Computed values

[DFT (r2SCAN)] tetragonal Mg4 O16 S3 Se1 (space group P-4m2): calculated bandgap energy = 4.79 eV
[hybrid DFT (HSE06)] Y3Sb5O12 (space group P4mm): calculated bandgap energy = 0.17 eV
[hybrid DFT (HSE06)] triclinic F6 Hg2 Sb1 (space group P-1): calculated bandgap energy = 0.83 eV
[hybrid DFT (HSE06)] monoclinic O14 Ta2 Te3 (space group P21/c): calculated bandgap energy = 2.85 eV
[DFT (r2SCAN)] orthorhombic manganese vanadium sulfide (MnV2S3) (space group Immm): calculated bandgap energy = 1.22 eV
[r²SCAN+rVV10] trigonal Li2 Mg1 Sb1 Se4 Tl1 (space group P3m1): calculated bandgap energy = 1.05 eV
[r²SCANh] Sr16PdSn7O32 (space group P-1): calculated bandgap energy = 3.21 eV
[hybrid DFT (HSE06)] orthorhombic yttrium tungsten nitride (YWN3) (space group Iba2): calculated bandgap energy = 2.22 eV
[hybrid DFT (HSE06)] monoclinic Ca1 Cu1 Hg1 O4 Y1 (space group P2/m): calculated bandgap energy = 2.92 eV
[hybrid DFT (HSE06)] tetragonal ordered In0.5Al0.5P (space group I-42d): calculated bandgap energy = 2.34 eV; vs measured: In0.5Al0.5P (alloy, F-43m): smallest direct gap 2.61 eV (film, 6e+17 carriers per cm³, p-type cladding layer in laser structure, photoreflectance)
[hybrid DFT (HSE06)] hexagonal silver copper gallium oxide (AgCu2Ga3O6) (space group P63/mmc): calculated bandgap energy = 1.81 eV
[r²SCANh] Ag23InS8Br8 (space group C2): calculated bandgap energy = 1.59 eV
[r²SCANh] monoclinic Mn1 N32 Nb1 Sr24 W6 (space group Cm): calculated bandgap energy = 1.70 eV
[DFT (r2SCAN)] Nb3Pd2Pt5Au2 (space group Cm): calculated bandgap energy = 0.00 eV
[DFT (r2SCAN)] Zr12Co15Al32 (space group R-3m): calculated bandgap energy = 0.00 eV
[DFT (r2SCAN)] KCu3Zr2O6 (space group P63/mcm): calculated bandgap energy = 2.24 eV
[hybrid DFT (HSE06)] SrMg2Cl6 (space group P-31m): calculated bandgap energy = 6.83 eV
[hybrid DFT (HSE06)] rhombohedral calcium lutetium oxide (Ca2Lu2O5) (space group R-3m): calculated bandgap energy = 5.12 eV
[hybrid DFT (HSE06)] K19BaO(CN2)8F3 (space group Cm): calculated bandgap energy = 4.46 eV
[hybrid DFT (HSE06)] orthorhombic As1 O4 Tl3 (space group Pmn21): calculated bandgap energy = 3.36 eV
[hybrid DFT (HSE06)] Ca13Pb2Ti15Tc2O48 (space group P1): calculated bandgap energy = 2.03 eV
[hybrid DFT (HSE06)] tetragonal Al2 Ge1 Mg1 P4 (space group I-4): calculated bandgap energy = 1.96 eV
[hybrid DFT (HSE06)] monoclinic silver tantalum molybdenum sulfide (AgTaMoS4) (space group P2/m): calculated bandgap energy = 0.15 eV
[hybrid DFT (HSE06)] Rb3Zr2I7 (space group P2/m): calculated bandgap energy = 0.86 eV